tetragonal Ca₃Fe₂Zr₂SiO₁₂ (space group I4₁/acd) by derived from Berry phases for the Born charges (r²SCAN) -> largest principal Born effective charge of Zr 6.47 e